CdZn5SSe5 [Cm, monoclinic], neutral V_Zn (site 4 of 5), simulation box of 36 atoms; r2SCAN; mean outward shift of the defect site's first shell of neighbours: -0.072 Å; largest shift of a host atom: 0.157 Å
SrCu2Al3 [Cmcm], neutral Cu vacancy, 24-atom cell; r2SCAN; mean outward shift of the defect site's first shell of neighbours: -0.039 Å; largest shift of a host atom: 0.084 Å
FeNi5P [P4/mmm, tetragonal], neutral P_Ni (11-fold site), simulation box of 28 atoms; PBEsol; mean outward shift of the defect site's first shell of neighbours: 0.019 Å; largest shift of a host atom: 0.098 Å
Mg3Zr [P63/mmc, hexagonal], neutral V_Zr, simulation box of 24 atoms; r2SCAN; mean outward shift of the defect site's first shell of neighbours: -0.017 Å; largest shift of a host atom: 0.107 Å
Pt5Ag3 [Cm], neutral Pt vacancy (site 1 of 3), 32-atom cell; r2SCAN; mean outward shift of the defect site's first shell of neighbours: -0.045 Å; largest shift of a host atom: 0.379 Å
CoAg3C6N6 [P-31m, trigonal], neutral V_Ag, simulation box of 32 atoms; r2SCAN; mean outward shift of the defect site's first shell of neighbours: -0.053 Å; largest shift of a host atom: 0.734 Å
ZrPtS3Te [P3m1], neutral Zr vacancy, 24-atom cell; r2SCAN+rVV10; mean outward shift of the defect site's first shell of neighbours: 0.083 Å; largest shift of a host atom: 0.632 Å
CrPd14Te [P4/mmm, tetragonal], neutral Cr_Pd (site 2 of 5), simulation box of 32 atoms; PBEsol; mean outward shift of the defect site's first shell of neighbours: -0.031 Å; largest shift of a host atom: 0.041 Å
InGa2As2Sb [Cm, monoclinic], neutral V_Ga (next to 3 As and 1 Sb), simulation box of 36 atoms; r2SCAN; mean outward shift of the defect site's first shell of neighbours: -0.212 Å; largest shift of a host atom: 0.372 Å
BaFeCoP2 [I-4m2, tetragonal], neutral V_Co, simulation box of 25 atoms; r2SCAN; mean outward shift of the defect site's first shell of neighbours: -0.130 Å; largest shift of a host atom: 0.148 Å
ScIn4AlN6 [C2], neutral N vacancy (next to 1 Al and 3 In), 36-atom cell; r2SCAN; mean outward shift of the defect site's first shell of neighbours: 0.015 Å; largest shift of a host atom: 0.316 Å
ZnTe (zinc telluride) [R-3m, rhombohedral], neutral V_Te, simulation box of 28 atoms; r2SCAN+D3(BJ); mean outward shift of the defect site's first shell of neighbours: -0.291 Å; largest shift of a host atom: 0.563 Å
Fe3PtPd2 [Pmmm, orthorhombic], neutral Fe_Pt, simulation box of 36 atoms; r2SCAN; mean outward shift of the defect site's first shell of neighbours: -0.023 Å; largest shift of a host atom: 0.049 Å
Ti2Mn3Si [P63/mmc, hexagonal], neutral V_Si, simulation box of 36 atoms; r2SCAN; mean outward shift of the defect site's first shell of neighbours: -0.083 Å; largest shift of a host atom: 0.092 Å
Zr5C4N [Immm, orthorhombic], neutral V_Zr (site 3 of 3), simulation box of 30 atoms; r2SCAN; mean outward shift of the defect site's first shell of neighbours: 0.152 Å; largest shift of a host atom: 0.166 Å
ScHfTaO6 [P42nm, tetragonal], neutral V_Sc, simulation box of 36 atoms; r2SCAN; mean outward shift of the defect site's first shell of neighbours: 0.155 Å; largest shift of a host atom: 0.178 Å
BaLaAgS3 [P21/m, monoclinic], neutral S_Ag, simulation box of 24 atoms; r2SCAN; mean outward shift of the defect site's first shell of neighbours: 0.138 Å; largest shift of a host atom: 0.868 Å
InGa5P6 [R3, rhombohedral], neutral In_Ga (site 1 of 3), simulation box of 24 atoms; r2SCAN; mean outward shift of the defect site's first shell of neighbours: 0.139 Å; largest shift of a host atom: 0.141 Å
Sc4Pd3In [R-3m, rhombohedral], neutral Pd_In, simulation box of 32 atoms; r2SCAN; mean outward shift of the defect site's first shell of neighbours: -0.026 Å; largest shift of a host atom: 0.119 Å
Cs3RbCu2P2 [Pm, monoclinic], neutral V_Rb, simulation box of 32 atoms; r2SCAN; mean outward shift of the defect site's first shell of neighbours: -0.092 Å; largest shift of a host atom: 0.834 Å
Cd3SeTe2 [P2, monoclinic], neutral V_Te (site 3 of 3), simulation box of 24 atoms; HSE06; mean outward shift of the defect site's first shell of neighbours: -0.115 Å; largest shift of a host atom: 0.871 Å
Fe9Co2Pt [P4/mmm, tetragonal], neutral V_Co, simulation box of 24 atoms; r2SCAN; mean outward shift of the defect site's first shell of neighbours: -0.060 Å; largest shift of a host atom: 0.062 Å
MoO2Cl2 (molybdenum(VI) dichloride dioxide) [Cc, monoclinic], neutral V_Cl (site 2 of 2), simulation box of 30 atoms; r2SCAN+rVV10; mean outward shift of the defect site's first shell of neighbours: 0.289 Å; largest shift of a host atom: 0.589 Å
ScZrSi [P4/nmm], neutral Zr-on-Sc antisite, 24-atom cell; r2SCAN; mean outward shift of the defect site's first shell of neighbours: -0.028 Å; largest shift of a host atom: 0.030 Å
CeNi2Si2 [I4/mmm], neutral Ce vacancy, 25-atom cell; r2SCAN; mean outward shift of the defect site's first shell of neighbours: -0.001 Å; largest shift of a host atom: 0.043 Å
Mg2Cd2Se3Te [Cm], neutral Cd vacancy (next to 2 Se and 2 Te), 32-atom cell; HSE06; mean outward shift of the defect site's first shell of neighbours: -0.397 Å; largest shift of a host atom: 0.792 Å
Zn4SSeTe2 [R3m, rhombohedral], neutral V_Te (site 2 of 2), simulation box of 32 atoms; HSE06; mean outward shift of the defect site's first shell of neighbours: -0.281 Å; largest shift of a host atom: 0.532 Å
Au4CuGa2 [Pbam, orthorhombic], neutral V_Au (13-fold site), simulation box of 28 atoms; r2SCAN; mean outward shift of the defect site's first shell of neighbours: -0.076 Å; largest shift of a host atom: 0.176 Å
La3RhPt2In3 [P31m, trigonal], neutral V_In, simulation box of 27 atoms; r2SCAN; mean outward shift of the defect site's first shell of neighbours: 0.024 Å; largest shift of a host atom: 0.207 Å
TlCuSe [P4/nmm], neutral Cu vacancy, 24-atom cell; r2SCAN+rVV10; mean outward shift of the defect site's first shell of neighbours: -0.016 Å; largest shift of a host atom: 0.107 Å
SnZr2MoS8 [C2/m], neutral Sn-on-S antisite (next to 1 Sn and 2 Zr), 24-atom cell; r2SCAN; mean outward shift of the defect site's first shell of neighbours: 0.156 Å; largest shift of a host atom: 0.511 Å
In7AlAs8 [Pmm2], neutral In vacancy (site 4 of 5), 32-atom cell; r2SCAN; mean outward shift of the defect site's first shell of neighbours: -0.240 Å; largest shift of a host atom: 0.394 Å